{"formula": "adsorbed S on the stepped (10-15) face of Ru", "case": "1.0 S atoms/nm², most stable site", "xc": "rev-vdW-DF2", "remark": "this method missed its lab check on pure metals", "adsorption energy (S taken from gaseous H2S minus H2, negative if exothermic) [eV]": -2.91}
{"formula": "one He atom on free-standing graphene with a 16-atom hole (four rings, fused as in pyrene) whose 10 rim atoms are replaced by O", "xc": "RPBE-D3(0) on r2SCAN+rVV10 geometries", "remark": "r2SCAN+rVV10 missed its lab check on the few such cases measured", "adsorption energy (in its physisorption well, negative if bound) [eV]": -0.023}
{"formula": "one CO molecule on an unsupported monolayer of h-BN perforated by an 16-atom pore with the four-ring pyrene geometry and 10 singly H-capped rim atoms", "case": "the relaxed defect's two sides differ, and one is called the upper", "xc": "HSE06-D3(BJ) on r2SCAN+rVV10 geometries", "remark": "r2SCAN+rVV10 missed its lab check on the few such cases measured", "adsorption energy (in its physisorption well on the upper side, negative if bound) [eV]": -0.129}
{"formula": "adsorbed S on the stepped (211) face of Ir", "case": "1.4 S atoms/nm², most stable site", "xc": "RPBE on rescaled rev-vdW-DF2 geometries", "remark": "the same calculation in rev-vdW-DF2 missed its lab check on pure metals", "adsorption energy (S taken from gaseous H2S minus H2, negative if exothermic) [eV]": -2.04}
{"formula": "clean InP(110)", "case": "reaction InCH3(g) → InCH3* (adsorption of a growth species), 1.47 nm² cell", "xc": "RPBE//r2SCAN+rVV10", "remark": "not checked against measurements", "adsorption energy (negative if bound) [eV]": -1.14}
{"formula": "clean GaSb(110)", "case": "reaction InCH3(g) → InCH3* (adsorption of a growth species), 1.58 nm² cell", "xc": "HSE06-D3(BJ)//r2SCAN+rVV10", "remark": "not checked against measurements", "adsorption energy (negative if bound) [eV]": -1.95}
{"formula": "atomic Cl on the Si/Ti-terminated C54-TiSi2(131) surface", "case": "axes a < b < c, 1.4 Cl atoms/nm², most stable site", "xc": "RPBE on rescaled rev-vdW-DF2 geometries", "remark": "the same calculation in rev-vdW-DF2 missed its lab check on pure metals", "adsorption energy (Cl taken from gaseous HCl minus ½ H2, negative if exothermic) [eV]": -1.66}
{"formula": "atomic C on the stepped Rh(211) surface", "case": "1.4 C atoms/nm², most stable site", "xc": "BEEF-vdW on rescaled rev-vdW-DF2 geometries", "remark": "the same calculation in rev-vdW-DF2 missed its lab check on pure metals", "adsorption energy (C taken from gaseous CH4 minus 2 H2, negative if exothermic) [eV]": 1.09}
{"formula": "one Ar atom on free-standing monolayer 1H-MoS2 with a vacancy of one Mo and three of its S neighbours (cut from the upper face)", "xc": "RPBE-D3(0) on r2SCAN+rVV10 geometries", "remark": "r2SCAN+rVV10 missed its lab check on the few such cases measured; the defect has reconstructed, with an atom moved to another site", "adsorption energy (in its physisorption well on the upper side, negative if bound) [eV]": -0.101, "energy relative to the free gas (in its well within the opening) [eV]": -0.125, "adsorption energy (in its physisorption well on the way out below, negative if bound) [eV]": -0.135}